Calculated properties

amorphous InGaZnO4 of low density (5.24 g/cm³), In atom (neighbours O at 2.05, 2.10, 2.21, 2.24, 2.25 and 2.50 Å; nearest metal Ga at 3.08 Å; 5.94 Å from the defect) at an O vacancy with one H 2.5 Å away (charge 0; as H on metal; the missing O was bonded to 1 In, 1 Ga and 1 Zn; the metals nearest to the vacant site are In at 2.0 Å, Zn at 2.2 Å, In at 2.6 Å, Ga at 3.1 Å and Zn at 3.1 Å)
functional: r2SCAN meta-GGA
remark: not checked against measurements; a learned potential made the glass; this method's Ga and In couplings were 30 to 70% too small in two measured radicals; the isotropic part lacks core polarization; this form is never the stable one in HSE06
A_iso(¹¹⁵In): 35.6 MHz
¹¹⁵In hyperfine interaction along the principal axis of weakest coupling: 34.8 MHz
¹¹⁵In A-tensor principal value (middle by absolute value): 35.0 MHz
largest-magnitude principal value of the ¹¹⁵In hyperfine tensor: 36.8 MHz

amorphous 4:1:1 indium-gallium-zinc oxide, In atom (neighbours O at 2.02, 2.03, 2.03 and 2.14 Å; nearest metal In at 3.35 Å; 3.93 Å from the defect) at an O vacancy holding one H (charge 0; as H on metal; the missing O was bonded to 3 In; nearest metals Ga at 2.0 Å, In at 2.3 Å, In at 2.3 Å, In at 2.6 Å and In at 3.7 Å)
functional: r2SCAN meta-GGA
remark: not checked against measurements; a learned potential made the glass; the structure isn't a minimum in HSE06; it may ionize in a larger cell; this method's Ga and In couplings were 30 to 70% too small in two measured radicals; the isotropic part lacks core polarization; this form is never the stable one in HSE06
A_iso(¹¹⁵In): 111 MHz
¹¹⁵In hyperfine interaction along the principal axis of weakest coupling: 106 MHz
¹¹⁵In A-tensor principal value (middle by absolute value): 106 MHz
largest-magnitude principal value of the ¹¹⁵In hyperfine tensor: 122 MHz

non-crystalline In-Zn oxide of metal composition In:Zn = 5:1, In atom (neighbours O at 2.04, 2.04 and 2.15 Å; nearest metal Zn at 3.13 Å; 2.71 Å from the defect) with the most spin in its sphere at an O vacancy holding one H (charge 0; as H on metal; the missing O was bonded to 4 In; nearest metals In at 1.8 Å, In at 2.4 Å, In at 2.7 Å, In at 2.7 Å and Zn at 3.4 Å)
functional: r2SCAN meta-GGA
remark: not checked against measurements; a learned potential made the glass; it may ionize in a larger cell; this method's Ga and In couplings were 30 to 70% too small in two measured radicals; the isotropic part lacks core polarization; this form is never the stable one in HSE06
A_iso(¹¹⁵In): 3368 MHz
¹¹⁵In hyperfine interaction along the principal axis of weakest coupling: 3276 MHz
¹¹⁵In A-tensor principal value (middle by absolute value): 3277 MHz
largest-magnitude principal value of the ¹¹⁵In hyperfine tensor: 3551 MHz

amorphous In-Ga-Zn oxide (In:Ga:Zn = 2:3:1), In atom (neighbours O at 2.06, 2.14, 2.16, 2.18, 2.29 and 2.42 Å; nearest metal Ga at 3.08 Å; 3.84 Å from the defect) at an O vacancy holding one H (charge 0; as H on metal; the missing O was bonded to 2 In, 1 Ga and 1 Zn; nearest metals In at 2.0 Å, Zn at 2.2 Å, Ga at 2.4 Å, In at 2.9 Å and Ga at 3.5 Å)
functional: r2SCAN meta-GGA
remark: not checked against measurements; a learned potential made the glass; it may ionize in a larger cell; this method's Ga and In couplings were 30 to 70% too small in two measured radicals; the isotropic part lacks core polarization; this form is never the stable one in HSE06
A_iso(¹¹⁵In): 54.1 MHz
¹¹⁵In hyperfine interaction along the principal axis of weakest coupling: 50.3 MHz
¹¹⁵In A-tensor principal value (middle by absolute value): 50.8 MHz
largest-magnitude principal value of the ¹¹⁵In hyperfine tensor: 61.0 MHz

amorphous 5:1:3 indium-gallium-zinc oxide, In atom (neighbours O at 2.07, 2.12, 2.15 and 2.23 Å; nearest metal Ga at 2.98 Å; 2.04 Å from the defect) with the most spin in its sphere at an O vacancy with one H 2.3 Å away (charge 0; as H on metal; the missing O was bonded to 3 In and 1 Zn; the metals nearest to the vacant site are In at 1.9 Å, In at 2.0 Å, In at 2.7 Å, Zn at 2.7 Å and In at 3.4 Å)
functional: LAK on r²SCAN geometries
remark: not checked against measurements; a learned potential made the glass; the structure isn't a minimum in HSE06; the isotropic part lacks core polarization; this form is never the stable one in HSE06
A_iso(¹¹⁵In): 1508 MHz
¹¹⁵In hyperfine interaction along the principal axis of weakest coupling: 1437 MHz
¹¹⁵In A-tensor principal value (middle by absolute value): 1439 MHz
largest-magnitude principal value of the ¹¹⁵In hyperfine tensor: 1647 MHz

non-crystalline In-Ga oxide of metal composition In:Ga = 1:1, In atom (neighbours O at 2.06, 2.10, 2.16, 2.22 and 2.29 Å; nearest metal Ga at 2.84 Å; 2.72 Å from the defect) at an O vacancy holding one H (charge 0; as H on metal; the missing O was bonded to 3 In and 1 Ga; nearest metals Ga at 1.7 Å, In at 2.2 Å, In at 2.7 Å, In at 2.8 Å and Ga at 3.5 Å)
functional: HSE06 on r²SCAN geometries
remark: not checked against measurements; a learned potential made the glass; this method's Ga and In couplings were 30 to 70% too small in two measured radicals; the isotropic part lacks core polarization; this form is never the stable one in HSE06
A_iso(¹¹⁵In): 775 MHz
¹¹⁵In hyperfine interaction along the principal axis of weakest coupling: 735 MHz
¹¹⁵In A-tensor principal value (middle by absolute value): 743 MHz
largest-magnitude principal value of the ¹¹⁵In hyperfine tensor: 848 MHz

non-crystalline In-Ga oxide of metal composition In:Ga = 1:2, In atom (neighbours O at 2.07, 2.15, 2.23 and 2.27 Å; nearest metal Ga at 3.15 Å; 5.0 Å from the defect) at an O vacancy holding one H (charge 0; as H on metal; the missing O was bonded to 3 Ga; nearest metals Ga at 1.6 Å, Ga at 2.2 Å, Ga at 2.6 Å, Ga at 2.8 Å and Ga at 3.1 Å)
functional: LAK on r²SCAN geometries
remark: not checked against measurements; a learned potential made the glass; the isotropic part lacks core polarization; this form is never the stable one in HSE06
A_iso(¹¹⁵In): 1715 MHz
¹¹⁵In hyperfine interaction along the principal axis of weakest coupling: 1660 MHz
¹¹⁵In A-tensor principal value (middle by absolute value): 1664 MHz
largest-magnitude principal value of the ¹¹⁵In hyperfine tensor: 1822 MHz